- hexagonal KPuCO5 in P6_3/mmc: GGA-PBEsol formation energy from the elements -2.34 eV atom⁻¹
- β-Lu2Si2O7: r²SCAN formation energy from the elements -3.52 eV atom⁻¹
- triclinic C10H8BCl2N2 in P-1: rVV10 formation energy from the elements -0.25 eV atom⁻¹
- tetragonal Ti10FeCo in I4/mmm: GGA-PBEsol formation energy from the elements -0.11 eV atom⁻¹
- La2PdAuAg4 in P1, P1 order with 33% unlike pairs: HSE (remark: doubtful: it includes the strain energy of another functional's geometry) formation energy from the elements -0.42 eV atom⁻¹
- cubic HgO in F-43m: RPA@r2SCAN (remark: doubtful: it includes the strain energy of another functional's geometry) formation energy from the elements -0.25 eV atom⁻¹; vs experiment: HgO (Pnma): formation enthalpy = -0.471 eV/atom (298 K)
- hexagonal Mg7Pb in P-6m2: OFR2 formation energy from the elements -0.02 eV atom⁻¹
- RhNi3 in Pmmn: r²SCAN formation energy from the elements 0.02 eV atom⁻¹
- trigonal Ca2HgO3 in P-3m1: SevenNet-0+D3(BJ) (machine-learned potential) formation energy from the elements -2.19 eV atom⁻¹
- VNb2Si2C5 in P3m1: vdW-DF2 formation energy from the elements -0.02 eV atom⁻¹
- tetragonal Cu2CdSnTe4 in I-42m: N12 formation energy from the elements -0.19 eV atom⁻¹
- tetragonal K5PtAuO2 in P4/mmm: LDA (remark: doubtful: it includes the strain energy of another functional's geometry) formation energy from the elements -0.82 eV atom⁻¹
- rhombohedral LiSc4Ru2 in R-3m: PET-OMat-S (machine-learned potential) formation energy from the elements -0.33 eV atom⁻¹
- hexagonal ScTiPd in P-62m: r2SCAN+rVV10 formation energy from the elements -0.51 eV atom⁻¹
- Ir3Ag2Cu2 in I4mm: TPSS (remark: doubtful: it includes the strain energy of another functional's geometry) formation energy from the elements 0.20 eV atom⁻¹
- trigonal Na2TiF6 in P-31m: GGA-PBEsol formation energy from the elements -3.18 eV atom⁻¹